cubic yttrium oxide, silicon-nitrogen pair (Si_Y–N_O), q = +1, point group C1 / RPBE at r2SCAN's lattice / average distance between the defect Si atom and 3 neighboring O atoms: 1.706 Å / N–Si bond length at the defect: 1.783 Å
hafnium silicate (HfSiO4) [I41/amd, No. 141], yttrium-silicon pair (Y_Hf–Si_Hf), q = -2, point group C1 / PBEsol at r2SCAN's lattice / average distance between the defect Si atom and 3 neighboring O atoms: 1.768 Å